DFT results

formula & symmetry & case & method & remark & result \\
\hline
ZrTi$_3$Pd$_2$ & Amm2 & - & LAK & - & DOS near E$_F$ (about ±0.4 eV) 0.696 states/eV per atom \\
Rb$_2$VCl$_3$F & Immm & uniaxially strained by +2.4% along [001] & r2SCAN+D3(BJ) & not the ground state & average volume per atom 25.1 Å³ per atom \\
Ti$_2$Bi & I4/mmm & +2% (100) biaxial strain & PBEsol & without LO-TO splitting & top zone-centre optical mode 281 cm-1 \\
rock-salt NbC & - & - & BEEF-vdW & - & DOS near E$_F$ (about ±0.2 eV) 0.375 states/eV per atom; average v$_F$ 7.904 10⁵ m/s \\
LaAuAgGe$_2$ & I$\bar{4}$m2 & - & PBEsol & - & electrical resistivity at 300 K 19.2 micro-ohm cm \\
CoNi$_2$Pt$_3$Cu$_6$ & C2/m & - & HSE06 & - & calculated E$_g$ 0.00 eV \\
Cu3Au-type TaIr$_3$ & - & - & r²SCAN & - & frequency of the lowest Γ-point optical mode (negative values denote imaginary frequencies) 125.6 cm-1 \\
MgCd$_2$SSe$_2$ & Immm & - & PET-MAD-S 1.6 (machine-learned potential) & - & Voigt–Reuss–Hill shear modulus 35.72 GPa; Hill-averaged Young's modulus 91.56 GPa; isotropic Poisson ratio (VRH) 0.282; polycrystalline longitudinal sound velocity 4.538 km/s; transverse sound velocity v$_t$ of the polycrystalline aggregate 2.502 km/s; Debye temperature from elastic constants 299.5 K \\